Compound & Symmetry & System & Theory & Remark & Result \\
\hline
gas-phase ion-pair formation e⁻ + i-C3F7 → CF3CCF3⁺ (rearranged) + F⁻ + e⁻ & - & parent molecule: heptafluoroisopropyl radical & B2GP-PLYP-D3(BJ)//ωB97X-D3(BJ) & not checked against measurements & thermochemical threshold energy at 0 K 9.84 eV \\
pristine Si(001)(2×1) & - & band of the Si-H stretch of SiH2 bonded to two Si (2 modes per cell) at the reacting site after the step Si2H6(g) → Si2H5* + H* (at the two atoms of one dimer (bare Si and bare Si)), lateral cell size 2.4 nm² & PBEsol & not checked against measurements; the product may have lower forms; rough, from few k-points & infrared intensity (per cell, summed over both in-plane directions) 84 km/mol \\
4H-silicon carbide & P6$_{3}$mc & carbon–silicon divacancy (Va$_\text{C}$–Va$_\text{Si}$), Si on h and C on k, m = 2 μB at charge 0, m = 1 μB at charge -1, q = -1 in a metastable configuration & DD-r2SCAN & the spin is unsure; from an extrapolated curve; such barriers missed their lab check, and real ones can be far lower & classical capture barrier from the configuration-coordinate curves (electron capture at charge 0) 0.53 eV \\
reaction Ru(cymene)(chd)* → Ru(cyclo[CH2CHCHCHCHCH])(cymene)* + H* on Ru(0001) precovered with 5.0 H per nm² & - & 1.59 nm² cell, chd: 1,3-cyclohexadiene, cymene: p-cymene & harmonic transition-state theory on RPBE//rev-vdW-DF2 & the search may have missed a lower arrangement of the layer; may be too fast, as any rise to the separated fragments isn't counted; the reactant is unbound in this method, so this means little & log10 of the forward rate constant in s⁻¹ (200 °C) 13.0; log10 of the forward rate constant in s⁻¹ (300 °C) 13.1; log10 of the forward rate constant in s⁻¹ (400 °C) 13.1 \\
L12 Ir$_{3}$Sc & Pm$\bar{3}$m & - & r2SCAN & - & lattice constant a 3.9187 Å \\
bare NiAl(110) & - & surface Ni atom (bonded to 6 Al and 4 Ni, and to N of the adsorbate; 0.2 Å below the adsorbate-free surface's top heavy atom) beside intact adsorbed Co(CO)3(NO), coverage 1.08 per nm² & r2SCAN+rVV10 & - & shortest bond length Ni-Al 2.37 Å; longest bond length Ni-Al 2.69 Å; shortest bond length Ni-Ni 2.68 Å; longest bond length Ni-Ni 3.00 Å; bond length Ni-N (to the adsorbate) 1.87 Å \\
amorphous In-Ga-Zn oxide (In:Ga:Zn = 1:3:2) & - & Zn atom (bonded to 4 O; 3.29 Å from the defect) at an O vacancy (charge 0; the missing O was bonded to 3 Ga; nearest metals Ga at 1.4 Å, Ga at 1.6 Å, Ga at 3.3 Å, Zn at 3.3 Å and Zn at 3.3 Å) & HSE06 on r2SCAN geometries & such values missed their lab check; a learned potential made the glass; the sign means little, as η is near 1 & quadrupole coupling C_Q of ⁶⁷Zn 24.6 MHz \\
polar orthorhombic ZrO$_{2}$ (space group 29) with cation-site Sr at 3.12% and compensating O vacancies on 1.56% of the O sublattice & - & ε$_{biax}$ = +2%, (001) film, one Zr$_{31}$SrO$_{63}$ SQS, monodomain, axes: 1 long, 3 along P (P = 0 in fluorite) & r2SCAN & not checked against measurements & elastic constant C11 199 GPa; elastic constant C22 333 GPa; elastic constant C33 331 GPa; elastic constant C23 101 GPa; elastic constant C13 56 GPa; elastic constant C12 53 GPa \\
Al(Me-amd)(CH3) adsorbed on Al-terminated θ-CuAl2(001) precovered with 8.2 N per nm² & - & 1.46 nm² cell, Me-amd: N,N'-dimethylacetamidinate & rev-vdW-DF2 & the surface itself rearranges; the search may have missed a lower arrangement of the layer; may include a further rebuilding of the surface & net Bader charge on the adsorbate -0.79 e; work function change on adsorption -0.50 eV; highest harmonic wavenumber of the adsorbate 3014 cm-1 \\
amorphous SiO2 with 4.1 OH per nm² & - & O atom (in a molecule with no bond to the surface; bonded to C; accepting 2 H bonds from O) of intact adsorbed butanal, coverage 0.69 per nm² & HSE06 ΔSCF on r2SCAN+rVV10 geometries & its lab check passed, but had no case like this; one small patch, and a learned potential made the glass; the surface is metastable, as it has a lower form; at best metastable, as a reacted form is lower & core-level O 1s binding energy (from the vacuum level of the adsorbate-free surface, calibrated to one measured line) 538.64 eV; core-level O 1s binding-energy shift (relative to the substrate's own line) 0.47 eV \\
(Ga, Sb) co-doped anatase TiO$_{2}$ (2 Ga_Ti + 2 Sb_Ti in 8 f.u.) & - & most stable configuration found, fully relaxed cell, P2 symmetry, ideal anatase axes with a ≤ b & PBEsol & the same calculation in PBEsol on the r2SCAN+rVV10 structure missed its lab check & optical permittivity along a 5.13; optical permittivity along b 5.13; optical permittivity along c 5.18 \\
reaction Rh(acac)* + O* → Rh(CH3C(O)CHC(CH2)O)* + OH* on Rh(211) & - & acac: acetylacetonate & rev-vdW-DF2 & this method puts whole depositions too far uphill & reaction energy (each species adsorbed separately) -0.67 eV \\
H:Si$_{0.75}$Ge$_{0.25}$(001)-2×1 & - & reaction H* + H* → H2(g) (recombinative desorption) at the two atoms of one dimer (Si-H and Si-H), 2.41 nm² slab cell & ωB97M-V//r2SCAN+rVV10 with a CCSD(T) cluster correction & not checked against measurements; one random arrangement of the alloy & reaction energy (to the separated products) 2.23 eV; reaction energy (to the adsorbed products, before desorption) 2.18 eV; desorption energy of the gaseous product 0.04 eV \\
oxygen vacancy (V_O) in amorphous indium gallium oxide with In:Ga = 1:2 & - & structure 1, 180 atoms per cell, E$_{F}$ = E$_{C}$, μ = ½E(O$_{2}$) & HISS & a learned potential made the glass; not checked against measurements; a lower path may be missing & lowest formation energy plus long-range migration barrier (charge +2) 4.50 eV \\
the gas-phase dissociation V(NH2)⁻ → V⁻ + NH2 & - & - & ωB97M-V//ωB97X-D3(BJ) & not checked against measurements & dissociation energy at 0 K 3.49 eV \\
a free-standing (112) film of 3 cation layers cut from tetragonal (P42/nmc) Hf0.5Zr0.5O2 & - & indexed on a 3.6 × 3.6 × 5.2 Å cell, Hf and Zr in alternate planes, bare, held to its symmetry & HSE06 on r2SCAN+rVV10 geometries & not checked against measurements; keeps its phase only while its symmetry is held & surface energy (mean of both faces) 1.75 J/m2; energy relative to the bulk monoclinic (P21/c) phase 1460.7 meV per cation; magnitude of the difference between its faces' vacuum levels 0.00 eV \\
amorphous Si$_{3}$N$_{4}$ film surface with NH$_{2}$ and NH site densities of 4.3 and 4.3 nm⁻², respectively & - & 1,2,4-triazole adsorbed, in-plane cell area 1.16 nm², pressure of the gas 10 Pa & transition-state theory on r2SCAN+rVV10 & not checked against measurements; one patch of a glass that a learned potential made; the slab has a lower form & log10 of the equilibrium fractional coverage by the intact molecule, ignoring reactions (250 °C) -3.3 \\
Si dangling bond (backed by two Si and one O) with added NH2 near the interface of HfO2 on Si(001) & - & depth 0.5 Å in the Si, upper (001) face against HfO$_{2}$, interface 1 & HISS & one site in one model; shallow levels aren't counted; a lower structure may be missing & stable charge across the gap of Si 0.00 e \\
Re(0001) with a terrace F coverage of 3.8 nm⁻² & - & etch step *ReF3 + *F → ReF4(g) (the Re is an adatom, and takes F from the terrace), lateral cell area of 1.05 nm² & r2SCAN+rVV10 & a structure isn't fully relaxed & zero-point correction to the activation barrier (from an intermediate) -0.02 eV \\
monoclinic hafnia & - & carbon–nitrogen complex (C$_\text{O}$–N$_\text{O}$), charge 0, spin 1/2, on the O site with 4 Hf at a mean 2.20 Å and the O site with 3 Hf at a mean 2.08 Å, about C1 symmetry, nucleus: Hf with 5 O at 2.02 to 2.40 Å, 1 N at 2.09 Å and 1 C at 2.17 Å, 2.17 Å from the atom with the most spin & DD-PBE0 on HSE06 geometries & this charge is never the stable one & net spin on the atom (in its Voronoi cell) 0.006 electrons \\
host O atom near the interface of a-SiO$_{2}$ on a-InGaZnO$_{4}$ & - & 1.6 Å into the amorphous SiO2 from interface 1, total charge +1, reaction: O-H → H on another O, sought towards the channel's middle & r2SCAN + harmonic transition-state theory & one path at one site in one model; only H's modes are counted, with one too many at the saddle; no tunnelling; not checked against measurements & kinetic isotope effect on the reverse rate, hydrogen over deuterium (at 125 °C) 2.7; kinetic isotope effect on the reverse rate, hydrogen over deuterium (at 400 °C) 1.7 \\
the gas-phase dissociative electron attachment e⁻ + RuF3(OH) → RuF3 + OH⁻ & - & - & r2SCAN-D4//ωB97X-D3(BJ) & not checked against measurements; a ground state's spin is unsure & thermochemical threshold energy at 0 K 1.52 eV \\
gas-phase reaction SH2 → S + H2 & - & - & CCSD(T)//PBE0-D3(BJ) & not checked against measurements & reaction enthalpy at 298 K 291.2 kJ/mol \\
a Si dangling bond (backed by two Ge and one O) near the interface of HfO2/SiO2 on Si0.75Ge0.25(001) strained to Si & - & 0.4 Å into the Si0.75Ge0.25 from interface 4, the lower (001) face of Si0.75Ge0.25 against SiO2, total charge -1, reaction: Si-H + H in a bond of the channel → bare Si + H2 & HISS & one path at one site in one model; the bonds that change differ from those named; the same calculation in HSE06 missed its lab check & energy of the initial state relative to the neutral dangling bond alone, H2 in the gas and an electron at the conduction edge of Si0.75Ge0.25 -1.08 eV; energy of the transition state relative to the neutral dangling bond alone, H2 in the gas and an electron at the conduction edge of Si0.75Ge0.25 0.71 eV \\